DFT results

r2SCAN run on MnPt4Cu3 (space group I4/mmm) finished: free-carrier plasma frequency = 4.93 eV, root-mean-square Fermi velocity = 5.58 ×10⁵ m/s, ρ_0λ product = 12.5 ×10⁻¹⁶ Ω m², ħω_p,min = 4.44 eV, largest principal plasma frequency = 5.16 eV, ρ × λ (best axis) = 11.2 ×10⁻¹⁶ Ω m²
r2SCAN+U run on iron metagermanate clinopyroxene (space group C2/c, no. 15) finished: average Bader volume of Fe = 9.6 Å3, average Bader volume of Ge = 7.9 Å3, average Bader volume of O = 13.3 Å3